First-principles data

Q: What does collision-limit rate theory on CCSD(T)//ωB97X-D3(BJ) give for gas-phase ligand exchange between HfH₂F₂ and AlH₃ to form HfH₃F and AlH₂F (remark: not checked against measurements; no saddle was found, and the real rate may be far lower; the pair may be trapped as a complex)?
A: The log10 of an upper bound on the high-pressure-limit rate coefficient in cm³ molecule⁻¹ s⁻¹ at 100 °C is -16.7, the log10 of an upper bound on the high-pressure-limit rate coefficient in cm³ molecule⁻¹ s⁻¹ at 200 °C is -15.0, the log10 of an upper bound on the high-pressure-limit rate coefficient in cm³ molecule⁻¹ s⁻¹ at 300 °C is -13.9 and the log10 of an upper bound on the high-pressure-limit rate coefficient in cm³ molecule⁻¹ s⁻¹ at 400 °C is -13.1.

Q: What does collision-limit rate theory on r²SCAN-D4//ωB97X-D3(BJ) give for gas-phase ligand exchange between NbH₃Cl₂ and AlH₃ to form NbH₄Cl and AlH₂Cl (remark: not checked against measurements; no saddle was found, and the real rate may be far lower; the pair may be trapped as a complex)?
A: The log10 of an upper bound on the high-pressure-limit rate coefficient in cm³ molecule⁻¹ s⁻¹ at 100 °C is -15.4, the log10 of an upper bound on the high-pressure-limit rate coefficient in cm³ molecule⁻¹ s⁻¹ at 200 °C is -13.8, the log10 of an upper bound on the high-pressure-limit rate coefficient in cm³ molecule⁻¹ s⁻¹ at 300 °C is -12.8 and the log10 of an upper bound on the high-pressure-limit rate coefficient in cm³ molecule⁻¹ s⁻¹ at 400 °C is -12.1.

Task: estimate the collision-limit rate theory on ωB97M-V//ωB97X-D3(BJ) result for the gas-phase formation of Al(NH₂)₂F and HF from Al(NH₂)F₂ and NH₃ by protonolysis (remark: this method missed its lab check on rates; no saddle was found, and the real rate may be far lower; the pair may be trapped as a complex).
Answer: log10 of an upper bound on the high-pressure-limit rate coefficient in cm³ molecule⁻¹ s⁻¹ at 100 °C -22.0, log10 of an upper bound on the high-pressure-limit rate coefficient in cm³ molecule⁻¹ s⁻¹ at 200 °C -19.3, log10 of an upper bound on the high-pressure-limit rate coefficient in cm³ molecule⁻¹ s⁻¹ at 300 °C -17.4 and log10 of an upper bound on the high-pressure-limit rate coefficient in cm³ molecule⁻¹ s⁻¹ at 400 °C -16.1

Q: What does collision theory for hard spheres 5 Å across give for gas-phase ligand exchange between GaF₃ and In(CH₃)₃ to form Ga(CH₃)F₂ and In(CH₃)₂F (remark: not checked against measurements; no saddle was found, and the real rate may be far lower; the pair may be trapped as a complex)?
A: The log10 of an upper bound on the high-pressure-limit rate coefficient in cm³ molecule⁻¹ s⁻¹ at 100 °C is -9.6, the log10 of an upper bound on the high-pressure-limit rate coefficient in cm³ molecule⁻¹ s⁻¹ at 200 °C is -9.5, the log10 of an upper bound on the high-pressure-limit rate coefficient in cm³ molecule⁻¹ s⁻¹ at 300 °C is -9.5 and the log10 of an upper bound on the high-pressure-limit rate coefficient in cm³ molecule⁻¹ s⁻¹ at 400 °C is -9.5.

Task: estimate the collision-limit rate theory on r²SCAN-D4//ωB97X-D3(BJ) result for the abstraction MoO₂Br₂(g) + GeH₃(g) → MoO₂Br(g) + GeH₃Br(g) (remark: not checked against measurements; no saddle was found, and the real rate may be far lower).
Answer: log10 of an upper bound on the high-pressure-limit rate coefficient in cm³ molecule⁻¹ s⁻¹ at 100 °C -11.9, log10 of an upper bound on the high-pressure-limit rate coefficient in cm³ molecule⁻¹ s⁻¹ at 200 °C -11.2, log10 of an upper bound on the high-pressure-limit rate coefficient in cm³ molecule⁻¹ s⁻¹ at 300 °C -10.7 and log10 of an upper bound on the high-pressure-limit rate coefficient in cm³ molecule⁻¹ s⁻¹ at 400 °C -10.4

Task: estimate the collision-limit rate theory on PW6B95-D3(BJ)//ωB97X-D3(BJ) result for the gas-phase formation of In(OH)₃ and HF from In(OH)₂F and H₂O by protonolysis (remark: the same calculation in ωB97M-V missed its lab check on rates; no saddle was found, and the real rate may be far lower).
Answer: log10 of an upper bound on the high-pressure-limit rate coefficient in cm³ molecule⁻¹ s⁻¹ at 100 °C -14.4, log10 of an upper bound on the high-pressure-limit rate coefficient in cm³ molecule⁻¹ s⁻¹ at 200 °C -13.3, log10 of an upper bound on the high-pressure-limit rate coefficient in cm³ molecule⁻¹ s⁻¹ at 300 °C -12.6 and log10 of an upper bound on the high-pressure-limit rate coefficient in cm³ molecule⁻¹ s⁻¹ at 400 °C -12.2

Q: What does collision-limit rate theory on CCSD(T)//ωB97X-D3(BJ) give for gas-phase ligand exchange between ZrH₂F₂ and AlH₃ to form ZrH₃F and AlH₂F (remark: not checked against measurements; no saddle was found, and the real rate may be far lower; the pair may be trapped as a complex)?
A: The log10 of an upper bound on the high-pressure-limit rate coefficient in cm³ molecule⁻¹ s⁻¹ at 100 °C is -16.5, the log10 of an upper bound on the high-pressure-limit rate coefficient in cm³ molecule⁻¹ s⁻¹ at 200 °C is -14.8, the log10 of an upper bound on the high-pressure-limit rate coefficient in cm³ molecule⁻¹ s⁻¹ at 300 °C is -13.8 and the log10 of an upper bound on the high-pressure-limit rate coefficient in cm³ molecule⁻¹ s⁻¹ at 400 °C is -13.0.

Q: What does collision theory for hard spheres 5 Å across give for the gas-phase addition of HCl to Ta((CH₃)₃CN)(N(CH₃)₂)3 giving Ta((CH₃)₃CNH)(N(CH₃)₂)3Cl (remark: not checked against measurements; no saddle was found, and the real rate may be far lower; may be far slower at low pressure)?
A: The log10 of an upper bound on the high-pressure-limit rate coefficient in cm³ molecule⁻¹ s⁻¹ at 100 °C is -9.4, the log10 of an upper bound on the high-pressure-limit rate coefficient in cm³ molecule⁻¹ s⁻¹ at 200 °C is -9.4, the log10 of an upper bound on the high-pressure-limit rate coefficient in cm³ molecule⁻¹ s⁻¹ at 300 °C is -9.3 and the log10 of an upper bound on the high-pressure-limit rate coefficient in cm³ molecule⁻¹ s⁻¹ at 400 °C is -9.3.